{"compound": "AuZn2Ga", "system": "thin (110)-oriented layer, about 7 Å thick, with Ag for the outermost Au", "method": "DFT-PBEsol", "average nearest-neighbor distance ⟨d_NN⟩ [Å]": 2.587, "thickness excluding van der Waals radii [Å]": 4.993, "nearest-neighbor distance between a substituted site and the rest of the film [Å]": 2.590}
{"compound": "ZnWO4", "system": "(001) film, about 8 Å thick ({101} on the underlying tetragonal axes), with S for the outermost O", "method": "DFT-PBEsol", "average nearest-neighbor distance ⟨d_NN⟩ [Å]": 1.943, "thickness excluding van der Waals radii [Å]": 8.684, "nearest-neighbor distance between a substituted site and the rest of the film [Å]": 2.217}
{"compound": "rhombohedral Sc2SbSe (11-20) surface", "space_group": "R-3m, rhombohedral", "system": "9.9 Å film", "method": "DFT-PBEsol", "average nearest-neighbor distance ⟨d_NN⟩ [Å]": 2.699, "z_max − z_min of the slab's atomic positions [Å]": 8.446, "minimum nearest-neighbour distance [Å]": 2.586}
{"compound": "trigonal Ti3MoAl2 (10-10) surface", "space_group": "P-3m1, trigonal", "system": "7.7 Å film", "method": "DFT (r2SCAN)", "average nearest-neighbor distance ⟨d_NN⟩ [Å]": 2.662, "z_max − z_min of the slab's atomic positions [Å]": 6.355, "minimum nearest-neighbour distance [Å]": 2.623}
{"compound": "rhombohedral Cd3ZnS4 (11-20) surface", "space_group": "R3m, rhombohedral", "system": "8.1 Å film", "method": "hybrid DFT (HSE06)", "average nearest-neighbor distance ⟨d_NN⟩ [Å]": 2.415, "z_max − z_min of the slab's atomic positions [Å]": 6.603, "minimum nearest-neighbour distance [Å]": 2.268}
{"compound": "tetragonal AgSn4 (101) surface", "space_group": "P4/nbm, tetragonal", "system": "4.4 Å film", "method": "DFT (r2SCAN)", "average nearest-neighbor distance ⟨d_NN⟩ [Å]": 2.835, "z_max − z_min of the slab's atomic positions [Å]": 2.880, "minimum nearest-neighbour distance [Å]": 2.811}
{"compound": "rhombohedral Y4SeS2 (11-20) surface", "space_group": "R-3m, rhombohedral", "system": "5.8 Å film", "method": "DFT (r2SCAN)", "average nearest-neighbor distance ⟨d_NN⟩ [Å]": 2.682, "z_max − z_min of the slab's atomic positions [Å]": 4.277, "minimum nearest-neighbour distance [Å]": 2.603}
{"compound": "monoclinic Pb2RuBiO6 (001) surface", "space_group": "P2_1/c, monoclinic", "system": "16.6 Å film", "method": "hybrid DFT (HSE06)", "remark": "not the ground state", "average nearest-neighbor distance ⟨d_NN⟩ [Å]": 2.050, "z_max − z_min of the slab's atomic positions [Å]": 16.10, "minimum nearest-neighbour distance [Å]": 1.777}
{"compound": "hexagonal La6GaSb2 (10-10) surface", "space_group": "P-62m, hexagonal", "system": "14.7 Å film", "method": "DFT (r2SCAN)", "average nearest-neighbor distance ⟨d_NN⟩ [Å]": 3.191, "z_max − z_min of the slab's atomic positions [Å]": 13.08, "minimum nearest-neighbour distance [Å]": 3.052}
{"compound": "monoclinic ScMo5 (100) surface", "space_group": "C2/m, monoclinic", "system": "9.6 Å film", "method": "DFT (r2SCAN)", "average nearest-neighbor distance ⟨d_NN⟩ [Å]": 2.572, "z_max − z_min of the slab's atomic positions [Å]": 8.042, "minimum nearest-neighbour distance [Å]": 2.276}
{"compound": "rhombohedral Au2Cu3 (0001) surface", "space_group": "R-3m, rhombohedral", "system": "3.6 Å film", "method": "DFT (r2SCAN)", "average nearest-neighbor distance ⟨d_NN⟩ [Å]": 2.524, "z_max − z_min of the slab's atomic positions [Å]": 2.644, "minimum nearest-neighbour distance [Å]": 2.443}
{"compound": "InAu2SnBi", "space_group": "C2/m", "system": "(010) surface, 6.7 Å film", "method": "DFT-PBEsol", "average nearest-neighbor distance ⟨d_NN⟩ [Å]": 2.765, "z_max − z_min of the slab's atomic positions [Å]": 4.710, "minimum nearest-neighbour distance [Å]": 2.700}
{"compound": "Ir2Rh", "system": "(001) film, about 11 Å thick, with Ag for the outermost Rh", "method": "DFT-PBEsol", "average nearest-neighbor distance ⟨d_NN⟩ [Å]": 2.657, "thickness excluding van der Waals radii [Å]": 10.06, "nearest-neighbor distance between a substituted site and the rest of the film [Å]": 2.724}
{"compound": "orthorhombic CePtZn (001) surface", "space_group": "Pnma, orthorhombic", "system": "4.0 Å film", "method": "DFT-PBEsol", "average nearest-neighbor distance ⟨d_NN⟩ [Å]": 2.599, "z_max − z_min of the slab's atomic positions [Å]": 3.600, "minimum nearest-neighbour distance [Å]": 2.472}
{"compound": "CrB-type LaGa (100) surface", "space_group": "Cmcm, orthorhombic", "system": "6.7 Å film", "method": "DFT (r2SCAN)", "average nearest-neighbor distance ⟨d_NN⟩ [Å]": 2.859, "z_max − z_min of the slab's atomic positions [Å]": 4.371, "minimum nearest-neighbour distance [Å]": 2.543}
{"compound": "Zr2MnRh", "system": "thin (110)-oriented layer, about 11 Å thick, with Ti for the outermost Mn", "method": "DFT-PBEsol", "average nearest-neighbor distance ⟨d_NN⟩ [Å]": 2.727, "thickness excluding van der Waals radii [Å]": 9.621, "nearest-neighbor distance between a substituted site and the rest of the film [Å]": 2.785}
{"compound": "orthorhombic Au7Zn2Ga2 (010) surface", "space_group": "Imm2, orthorhombic", "system": "12.4 Å film", "method": "DFT (r2SCAN)", "average nearest-neighbor distance ⟨d_NN⟩ [Å]": 2.638, "z_max − z_min of the slab's atomic positions [Å]": 10.91, "minimum nearest-neighbour distance [Å]": 2.608}
{"compound": "tetragonal Zr3Mn2Zn (101) surface", "space_group": "P4/mmm, tetragonal", "system": "12.1 Å film", "method": "DFT-PBEsol", "average nearest-neighbor distance ⟨d_NN⟩ [Å]": 2.675, "z_max − z_min of the slab's atomic positions [Å]": 11.21, "minimum nearest-neighbour distance [Å]": 2.485}
{"compound": "Hf2Sn", "space_group": "I4/mmm", "system": "(001) surface, 9.6 Å film", "method": "DFT (r2SCAN)", "average nearest-neighbor distance ⟨d_NN⟩ [Å]": 2.987, "z_max − z_min of the slab's atomic positions [Å]": 7.713, "minimum nearest-neighbour distance [Å]": 2.975}
{"compound": "Zr5RuFe4", "space_group": "P4/mmm", "system": "(110) surface, 8.9 Å film", "method": "DFT-PBEsol", "average nearest-neighbor distance ⟨d_NN⟩ [Å]": 2.627, "z_max − z_min of the slab's atomic positions [Å]": 6.866, "minimum nearest-neighbour distance [Å]": 2.536}
{"compound": "MnSbTe", "space_group": "P3m1", "system": "sheet, 2 layers", "method": "rVV10", "average nearest-neighbor distance ⟨d_NN⟩ [Å]": 2.695, "thickness excluding van der Waals radii [Å]": 9.350, "average interlayer spacing [Å]": 6.134}
{"compound": "monoclinic W2S3Se", "space_group": "P2_1/m, monoclinic", "system": "two-dimensional (2D) nanosheet, 1 layer", "method": "rev-vdW-DF2", "average nearest-neighbor distance ⟨d_NN⟩ [Å]": 2.434, "thickness excluding van der Waals radii [Å]": 3.312, "cell length a [Å]": 3.201, "cell length b [Å]": 5.538}
{"compound": "trigonal KMnSbI6 (11-20) surface", "space_group": "P312, trigonal", "system": "11.3 Å film", "method": "hybrid DFT (HSE06)", "average nearest-neighbor distance ⟨d_NN⟩ [Å]": 2.888, "z_max − z_min of the slab's atomic positions [Å]": 11.67, "minimum nearest-neighbour distance [Å]": 2.676}
{"compound": "tetragonal Ti5Co4Cu (110) surface", "space_group": "P4/mmm, tetragonal", "system": "4.1 Å film", "method": "DFT (r2SCAN)", "remark": "doubtful", "average nearest-neighbor distance ⟨d_NN⟩ [Å]": 2.373, "z_max − z_min of the slab's atomic positions [Å]": 2.182, "minimum nearest-neighbour distance [Å]": 2.324}